Computed values

| Compound | Space group | Case | Functional | Result |
|---|---|---|---|---|
| La3ScPd12 | No. 123 | neutral V(Pd) (site 3 of 5), 32 atoms per supercell | DFT (r2SCAN) | D(E) averaged from about 0.4 eV below to about 0.4 eV above E_F 0.319 states/eV per atom |
| TaW2Mo | No. 71 | - | EAM (force field) | bulk elastic modulus 259 GPa |
| ordered Hf0.5Ti0.5GeSe4 | No. 82 | - | DFT (r2SCAN) | computed VBM–CBM gap 0.00 eV |
| Ga15SeN16 | No. 160 | - | v2-sregTM | maximum atom-resolved spin moment 0.338 Bohr magnetons |